First-principles data

MnRbCl2F [P4/mmm] / r2SCAN+U / first-neighbor distance r(Mn–F): 2.06 Å / first-neighbor distance r(Mn–Cl): 2.61 Å / first-neighbor distance r(Rb–Cl): 3.32 Å
In9Ir2Sr [P6/mmm] / r2SCAN / first-neighbor distance r(Ir–In): 2.58 Å / first-neighbor distance r(Sr–In): 3.82 Å